Computed values

According to RPBE at r2SCAN's lattice, the Be_Al–Ge_Al pair in AlN (charge state +1, C1 symmetry) has a mean distance from Be to 2 N neighbours (for the defect's Be) of 1.708 Å.